Calculations on the bond-breaking attack of HF with H3O⁺ on the Si–Si bond of the Si model cluster SiH(OH)2-SiH3 in water (3 further explicit waters, etchant at 1 mol/L, its parts already together, associative path) with ωB97M-V/SMD//B3LYP-D4 (remark: this method missed its lab check) yield a product complex (PC) electronic energy relative to infinitely separated reactants of -176.6 kJ mol⁻¹.
Calculations on the aqueous cleavage of the Si-O bond of Si(OH)F2-OH by H3PO4 with H3O⁺ (3 further explicit waters, etchant at 1 mol/L, its parts already together, associative path) with ωB97M-V/SMD//B3LYP-D4 (remark: this method missed its lab check) yield a product complex (PC) electronic energy relative to infinitely separated reactants of -44.0 kJ mol⁻¹.
With ωB97M-V/SMD//B3LYP-D4, we obtain for the aqueous cleavage of the Si-O bond of Si(OH)F2-OH by H2F3⁻ (3 further explicit waters, etchant at 1 mol/L, associative path) (remark: this method missed its lab check) a product complex (PC) electronic energy relative to infinitely separated reactants of -143.3 kJ mol⁻¹.
With ωB97M-V/SMD//B3LYP-D4, we obtain for aqueous Mo-O scission with H2SO4 as the etching species (MoO2(OH)-OMoO2OH cluster for MoO3) (3 further explicit waters, etchant at 1 mol/L, its parts already together, a path on which the metal first binds the new group) (remark: this method missed its lab check; includes the metal's uptake of water; the metal may hold too few waters; forms with a further bridge, which can be much lower, were left out) a product complex (PC) electronic energy relative to infinitely separated reactants of -63.4 kJ mol⁻¹.
Calculations on aqueous Al-As scission with HF as the etching species (Al(OH)2(H2O)-AsH2 cluster for AlAs) (3 further explicit waters, etchant at 1 mol/L, a path on which the metal first binds the new group) with ωB97M-V/SMD//B3LYP-D4 (remark: this method missed its lab check; includes the metal's uptake of water; the metal may hold too few waters) yield a product complex (PC) electronic energy relative to infinitely separated reactants of -163.7 kJ mol⁻¹.